Computed values

According to r2SCAN meta-GGA, a $\mathrm{V_{N}}^{×}$ center in Mn4 N5 Sc1 (space group P3m1, #156) (N-rich) has a formation enthalpy of 1.41 eV.

According to r2SCAN+rVV10, a $\mathrm{V_{Te}}^{×}$ center in Hg1 Na4 Te2 (space group P4/mmm, #123) (Te-rich) has a formation enthalpy of 3.48 eV.

According to r2SCAN+rVV10, a $\mathrm{V_{La}}^{×}$ center in Ir1 La2 Si3 (space group Fmmm, #69) (La-rich) has a formation enthalpy of 5.23 eV.

At the r2SCAN meta-GGA level, a neutral Ti vacancy in Cs8Hf2Zr2Ti11GeO35Te (space group P1) (Ti-rich) shows a formation enthalpy of 6.51 eV.

At the r2SCAN+rVV10 level, a $\mathrm{V_{Te}}^{×}$ center in Ba5 Bi2 Te2 (space group Cmcm, #63) (Te-rich) shows a formation enthalpy of 3.65 eV.

At the DFT (PBEsol) level, a $\mathrm{V_{N}}^{×}$ center in delta′-dititanium nitride (space group I4$_{1}$/amd, #141) (N-rich) shows a formation enthalpy of 4.92 eV.

According to r2SCAN meta-GGA, a $\mathrm{V_{O}}^{×}$ center in Ba3 O12 Sr1 Ti4 (space group I4mm, #107) (O-rich) has a formation enthalpy of 5.17 eV.

At the r2SCAN meta-GGA level, a $\mathrm{V_{S}}^{×}$ center in Cd1 Cu1 Ga1 S3 (space group Cm, #8) (S-rich) shows a formation enthalpy of 2.45 eV.